Computed values

When rhombohedral Rh3B2 in R-3c, rhombohedral is calculated with DFT (r2SCAN), the ω_p is 4.33 eV, the rms band velocity at the Fermi level is 4.46 ×10⁵ m/s, the bulk resistivity × electron mean free path is 12.4 ×10⁻¹⁶ Ω m², the plasma frequency along the direction where it is lowest is 4.31 eV, the maximum plasma frequency is 4.37 eV and the ρλ along the most favorable axis is 12.1 ×10⁻¹⁶ Ω m².

We ran r2SCAN+rVV10 on monoclinic La6Ge2Se3S in C2/m, monoclinic and found that its N_5d(E_F) of La in states/(eV·La atom) is 0.47, its N_4f(E_F) of La in states/(eV·La atom) is 0.075, its N_4s(E_F) of Ge in states/(eV·Ge atom) is 0.001, its N_4p(E_F) of Ge in states/(eV·Ge atom) is 0.13, its N_4p(E_F) of Se in states/(eV·Se atom) is 0.051 and its N_3p(E_F) of S in states/(eV·S atom) is 0.034.